1. R3m InGaZnO4 with 11.1% of the Ga atoms replaced by B (1.4×10²¹ cm⁻³), crystal with separate Ga and Zn layers, neutral dopants in a periodic supercell, undoped r2SCAN lattice parameters, Cs site symmetry, without SOC: LAK on r²SCAN geometries (remark: not checked against measurements; another form is close in energy, and other methods may prefer it; the valence band edge is ill-defined) theoretical mean energy of the impurity band in the gap (above the valence band edge) 0.22 eV, theoretical bottom of the impurity band in the gap (above the valence band edge) 0.13 eV, theoretical top of the impurity band in the gap (above the valence band edge) 0.31 eV, filling of the impurity band in the gap 100 %, share on B of the impurity band in the gap 0.0 %, share on B's neighbors of the impurity band in the gap 30 %
2. GaSb (space group F-43m) doped with O to 1.1×10²¹ cm⁻³ (6.25% substitution of Sb), periodic neutral doping, host r2SCAN-rVV10 lattice, site symmetry 3m, without spin-orbit coupling: TASK on r²SCAN geometries (remark: not checked against measurements; another form is close in energy, and other methods may prefer it; its carriers are neither clearly free nor bound) theoretical mean energy of the impurity band in the gap (above the valence band edge) 0.87 eV, theoretical bottom of the impurity band in the gap (above the valence band edge) 0.01 eV, theoretical top of the impurity band in the gap (above the valence band edge) 1.13 eV, filling of the impurity band in the gap 50 %, share on O of the impurity band in the gap 5 %, share on O's neighbors of the impurity band in the gap 29 %
3. α-phase Ga2O3 (space group R-3c) with 3.12% of the Ga atoms replaced by Sb (1.3×10²¹ cm⁻³), periodic dopants in the neutral charge state, lattice vectors of the r2SCAN-relaxed undoped host, spin-orbit effects omitted: LAK on r²SCAN geometries (remark: not checked against measurements) theoretical mean energy of the impurity band in the gap (above the valence band edge) 2.78 eV, theoretical bottom of the impurity band in the gap (above the valence band edge) 2.54 eV, theoretical top of the impurity band in the gap (above the valence band edge) 2.83 eV, filling of the impurity band in the gap 100 %, share on Sb of the impurity band in the gap 36 %, share on Sb's neighbors of the impurity band in the gap 52 %